Computed values

crystal, symmetry, functional, remark, enthalpy of formation [eV/atom]
cubic BiCaNa, F-43m, LDA, -, -0.7
monoclinic Bi3SbSe6, Pm, r2SCAN+D3(BJ), -, -0.4
tetragonal sodium tetrafluoroaurate, I4/mcm, LDA, doubtful: it includes the strain energy of another functional's geometry, -1.9
tetragonal C5Si4Zr, I-4, PET-OMAD-S (machine-learned potential), -, -0.1
Ba2TiNbO6, Fm-3m, PBEsol, -, -3.1
Au2In3Sn, P-4m2, r2SCAN+SOC, -, -0.3
CaPdRuGe2, I-4m2, PBEsol, -, -0.6
tetragonal AuHfMoZr, P4mm, r2SCAN, -, -0.4
trigonal Ge7Sn9, P3m1, PET-OMat-S (machine-learned potential), -, 0.0
trigonal Ga2NiRh3, P-3m1, LDA, doubtful: it includes the strain energy of another functional's geometry, -0.5
tetragonal FNa2SbSr, P4/mmm, PET-MAD-S 1.6 (machine-learned potential), -, -1.8
Ta2Ti4C3, P3m1, r2SCAN+SOC, -, -0.7
ReSSe, F-43m, PBEsol, -, -0.5
tetragonal Ag5Hf, P4/mmm, LDA, doubtful: it includes the strain energy of another functional's geometry, 0.0
rhombohedral As4Ga3In4P3, R3m, PET-OMat-S (machine-learned potential), -, -0.3
YAg3Ge, P4mm, AM05, -, -0.2